Q: What does HSE give for trigonal Hf₃Ti₂Se₇Te₃ (P3m1, trigonal) (remark: doubtful: it includes the strain energy of another functional's geometry)?
A: The formation enthalpy is -1.26 eV atom⁻¹.

Q: What does r²SCAN give for monoclinic In₂AlP₃ (C2/m, monoclinic) (+1.5% (001) biaxial strain)?
A: The power reflection coefficient at 589 nm is 50.74 %, the real refractive index (589 nm) is 4.001, the optical constant k at λ = 589 nm is 2.735, the real refractive index (193 nm) is 1.092 and the optical constant k at λ = 193 nm is 2.450.

Task: estimate the LAK result for monoclinic PbSi₄C₄Sn (Cm, monoclinic).
Answer: density of states N(E) averaged over approximately E_F ± 0.2 eV 0.130 states/eV per atom

Q: What does B3PW91 give for monoclinic ZnBH₅ (C2/c, monoclinic)?
A: The computed energy band gap is 4.10 eV.